DFT results

Si(111), with one H on each top Si atom, then modified (added H: 6.9 per nm²), recoil ejection of SiH3 from the surface, kick along the outward normal to the group SiH3 as a whole, which has 1 Si-Si bond to the surface and whose Si lies 0.68 Å below the highest atom, 1.15 nm² cell at 0 K
functional: r2SCAN
length of its Si-Si bond to the surface (before the kick): 2.35 Å
mean Si-H bond length within the group (before the kick): 1.48 Å
sum of Bader charges over the group's atoms prior to recoil: 0.04 e